Task: estimate the HSE06 on r²SCAN geometries result for an ordered alloy with bismuth at a site fraction x = 1/16 on the germanium sublattice of germanium in Fd-3m, No. 227 (charge-neutral Ge15Bi cell with F-43m symmetry, under [111] uniaxial tensile stress, remaining stresses zero) (remark: the structure may change to another form before the highest stress; on a coarse k-mesh that may miss the band edges).
Answer: band gap (from the highest filled to the lowest empty level, so zero if the guest adds carriers, at r2SCAN's highest stress) 0.00 eV

Task: estimate the PBEsol on HSE06 geometries result for the Mg-Ge pair (Mg_Ga–Ge_Ga) in beta-gallium oxide in C2/m, No. 12 (charge +1, spin 1/2, on the Ga site with 4 O at a mean 1.84 Å and the Ga site with 6 O at a mean 2.00 Å, about C1 symmetry, nucleus: Ga with 4 O at 1.82 to 1.90 Å, 1.9 Å from the atom with the most spin, the higher in isotropic coupling's size of 2 such) (remark: the isotropic part lacks core polarization).
Answer: isotropic ⁶⁹Ga hyperfine coupling a -46.9 MHz and axial ⁶⁹Ga hyperfine coupling b (A∥ = a + 2b) -1.13 MHz

Task: estimate the DFT-r2SCAN result for the N-N pair (N_S–N_S) in 2H-tungsten disulfide in P63/mmc, No. 194 (2H polytype, at the measured lattice, charge 0, Cs symmetry, local vibrational mode: the 2nd highest of 8, shared by the defect's N and N).
Answer: harmonic wavenumber 613 cm-1 and harmonic wavenumber (¹⁵N in place of ¹⁴N at both of the defect's N) 593 cm-1

Task: estimate the r²SCAN+rVV10//rev-vdW-DF2 result for Al(CH3)Cp adsorbed on Al/Cu-terminated η2-CuAl(001) (axes b < c < a) (remark: the same calculation in rev-vdW-DF2 missed its lab check).
Answer: formation energy (against Al(s), CH4(g) and H2(g)) 6.34 eV

Task: estimate the RPBE on r²SCAN+rVV10 geometries result for an orthorhombic (Pca2_1) Hf0.5Zr0.5O2(001) ferroelectric capacitor with Ti-terminated TiN(111) electrodes at zero bias (8 cation planes thick, ordered alloy, rock-salt TiN strained to fit the film, abrupt single-domain model, polarization counted from cubic fluorite, with 1/2 O added and 1/2 H added for each outermost cation at its top interface, polarized away from the top interface) (remark: not checked against measurements; the film became distorted at an interface).
Answer: out-of-plane electric field in the film (negative if it opposes the polarization) -2.3 MV/cm

Q: What does DFT-r2SCAN give for a Ga atom (bonded to 4 O; 3.86 Å from the defect) at an O vacancy (charge +2; the missing O was bonded to 1 Ga and 3 Zn; nearest metals Ga at 2.1 Å, Zn at 2.7 Å, Zn at 2.8 Å, Zn at 2.9 Å and Ga at 3.2 Å) in amorphous Ga-Zn oxide (Ga:Zn = 1:1) (remark: such values missed their lab check; a learned potential made the glass; includes a lasting rearrangement of the glass)?
A: The quadrupole coupling C_Q of ⁷¹Ga is -12.9 MHz and the field-gradient asymmetry η is 0.79.

Task: estimate the DFT-r2SCAN result for an V atom occupying an W site in amorphous W36Si14N50 (arithmetic mean over sites) (remark: not checked against measurements; a learned potential made the glass).
Answer: substitution energy (against bulk V and bulk W) -1.49 eV

Q: What does DFT-PBEsol give for ruthenium in Fm-3m, No. 225 (constant hydrostatic P = 8 GPa, tension ∥ [100], other σij relaxed, σ and ε referenced to the state under P alone) (remark: past the first instability in r2SCAN)?
A: The true tensile stress (at 25% tensile strain) is 56.8 GPa, the true tensile stress (at 27.5% tensile strain) is 56.9 GPa, the true tensile stress (at 30% tensile strain) is 56.7 GPa and the true tensile stress (at 32.5% tensile strain) is 55.3 GPa.

Q: What does HSE06 on r²SCAN+rVV10 geometries give for antipolar o-HfO2 (Pbca) with Ce substituted at 6.25% of the cation sites (+3% biaxial strain relative to the polar phase's (001) plane, lowest-energy orientation for this phase, one Hf30Ce2O64 SQS cell) (remark: not checked against measurements)?
A: The calculated band gap (counting any defect levels) is 3.93 eV.

Task: estimate the HSE06 ΔSCF on r²SCAN+rVV10 geometries result for a C atom (bonded to N and 3 C; C-N 1.51 Å, C-C 1.52 to 1.53 Å) of intact adsorbed SiH2(NHtBu)2 on clean β-Si3N4(0001) surface (adsorption density 0.67 nm⁻²) (remark: not checked against measurements; the surface is metastable, as it has a lower form; partly dissociated, with a bond stretched by over 18%; at best metastable, as a reacted form is lower).
Answer: core-level C 1s binding-energy shift (relative to C bonded to N and 3 C in gaseous SiH2(NHtBu)2) 0.20 eV

Task: estimate the TASK on r²SCAN geometries result for SnO2:S (P42/mnm, 1.04% of O sites, [S] = 5.7×10²⁰ cm⁻³) (supercell with periodic neutral dopants, lattice constants from r2SCAN for the undoped host, m site, no spin-orbit) (remark: not checked against measurements; another form is close in energy, and other methods may prefer it).
Answer: calculated mean energy of the impurity band in the gap (above the valence band edge) 0.43 eV, calculated bottom of the impurity band in the gap (above the valence band edge) 0.42 eV, calculated top of the impurity band in the gap (above the valence band edge) 0.45 eV, filling of the impurity band in the gap 100 %, share on S of the impurity band in the gap 48 % and share on S's neighbors of the impurity band in the gap 3 %

Task: estimate the LC-ωPBE result for Si dangling bond (Ge, O, Si back bonds) near the interface in HfO2/SiO2/Si0.75Ge0.25(001) strained to match Si (0.6 Å into the Si0.75Ge0.25 from interface 1, the upper (001) face of Si0.75Ge0.25 against SiO2, total charge 0, reaction: Si• + H2O → Si-OH + H) (remark: one path at one site in one model; the released atom ends up bonded, not free; an end point may not be fully relaxed; the path dips below its start; not checked against measurements).
Answer: energy of the initial state relative to the neutral dangling bond alone and H2O in the gas 0.07 eV